Simulation summary

Ag1 Rh2 Zn3 in Cmmm; vdW-DF3-opt1; density of states N(E) averaged over approximately E_F ± 0.4 eV: 0.240 states/eV per atom
Ba1 Ga1 Ge1 H1 in P3m1, (11-20)-oriented surface, 4.3 Å thin film; HISS+SOC; CBM depth below vacuum: 2.74 eV
Al1 Nb1 Ni2 in P63/mmc, neutral Ni-on-Nb antisite defect (Ni_{Nb}), 32-atom simulation cell, with respect to the elemental phases; MS0 (remark: doubtful: it includes the strain energy of another functional's geometry); energy of formation: 2.06 eV
Cd1 O6 Zn5 in Cm, N at the O position (N_{O}) (site 5 of 6), dopant: N, 8.33%; TPSSh; net magnetic moment of the simulation cell (spin only): 1 Bohr magnetons; max. atomic spin moment m_s: 0.431 Bohr magnetons
Bi1 Ca1 I6 K1 in P312, (11-20)-oriented surface, 15.8 Å thin film; HSE12s; calculated bandgap energy: 2.93 eV
HfTiSi in P4/nmm; HSE06; density of states N(E) averaged over approximately E_F ± 0.2 eV: 0.642 states/eV per atom
Cd3 Hg1 S2 Se2 in Amm2; PET-OMat-S (machine-learned potential); ΔH_f: -0.51 eV atom⁻¹
Cu3Au-type TiPt3, (311)-oriented surface, 5.9 Å thin film; HSE06 (remark: doubtful: it includes the strain energy of another functional's geometry); surface formation energy: 2.35 J/m^2
Co1 Ir2 Sc3 in P-3m1; r2SCAN; density of states N(E) averaged over approximately E_F ± 0.4 eV: 0.304 states/eV per atom; max. atomic spin moment m_s: 1.284 Bohr magnetons
Co2 Pd1 Sc3 in P4/mmm, (110)-oriented surface, 4.4 Å thin film; PBEsol+DMFT; maximum long-time d-shell magnetic moment in the paramagnetic phase: 0.310 Bohr magnetons; largest instantaneous d-electron local moment: 1.439 Bohr magnetons; quasiparticle mass enhancement 1/Z: 1.282
Mg4 Pt5 Ti1 in P4/mmm, (110)-oriented surface, 8.3 Å thin film; PBEsol; work function Φ: 4.23 eV
Ag1 Ba1 Bi1 in P-6m2, (11-20)-oriented surface, 9.7 Å thin film; HSE06; calculated bandgap energy: 0.38 eV
Mg1 Pb3 S2 Se2 in R3m, Sb at the Pb position (Sb_{Pb}) (next to 6 S), substituted fraction x = 1/12; HSE06; calculated maximum bandgap in the neighbourhood of the Fermi energy: 0.587 eV; calculated HOMO-LUMO gap: 0.000 eV
Cd2 S1 Te4 Zn3 in Cm, neutral H interstitial (H_{i}), supercell size: 40 atoms; HSE06; calculated maximum bandgap in the neighbourhood of the Fermi energy: 0.736 eV; calculated HOMO-LUMO gap: 0.000 eV
Au6 Ge3 Sr2 in P31m, In at the Au position (In_{Au}) (3-fold site), substituted fraction x = 1/18; OFR2; density of states N(E) averaged over approximately E_F ± 0.4 eV: 0.374 states/eV per atom
Ca1 O4 Tl2 in Cmcm, neutral Tl vacancy defect (Vac_{Tl}), 42-atom simulation cell, with respect to the elemental phases; rVV10 (remark: doubtful: it includes the strain energy of another functional's geometry); energy of formation: 5.07 eV
perovskite KTO, S at the O position (S_{O}), substituted fraction x = 1/24; r2SCAN+rVV10; energy of substitution: 4.82 eV
Li1 Na1 Te1 in Pnma; GW (G0W0@PBEsol); calculated smallest valence-to-conduction band gap at the same k-point: 3.528 eV
Ge1 P1 Te3 in P21/m; rev-vdW-DF2; ΔH_f: 0.05 eV atom⁻¹
Cu1 Ni1 Zr2 in P21/m, (010)-oriented surface, 8.3 Å thin film; r2SCAN+rVV10; density of states N(E) averaged over approximately E_F ± 0.2 eV: 0.870 states/eV per atom
FeAlF6 in P-31c, neutral Fe vacancy, 48-atom cell; PBEsol (remark: doubtful: this method may have relaxed the cell to another structure than the given one); net magnetic moment of the simulation cell (spin only): 22 Bohr magnetons; max. atomic spin moment m_s: 3.974 Bohr magnetons
Cr1 Mo2 N4 V1 in P3m1, (11-20)-oriented surface, 6.9 Å thin film; GAM; density of states N(E) averaged over approximately E_F ± 0.2 eV: 0.704 states/eV per atom
Cu1 Ni2 in I41/amd, (001)-oriented surface, 20.9 Å thin film; HISS; density of states N(E) averaged over approximately E_F ± 0.2 eV: 0.186 states/eV per atom; spin polarization P close to the Fermi level: 21.28 %; max. atomic spin moment m_s: 0.956 Bohr magnetons
Cr1 Pt6 Sb1 in P4/mmm, neutral Pt vacancy defect (Vac_{Pt}) (next to 2 Cr, 8 Pt and 2 Sb), supercell size: 32 atoms; r2SCAN; density of states N(E) averaged over approximately E_F ± 0.4 eV: 0.786 states/eV per atom; spin polarization P close to the Fermi level: 44.90 %; net magnetic moment of the simulation cell (spin only): 14.76 Bohr magnetons; max. atomic spin moment m_s: 3.404 Bohr magnetons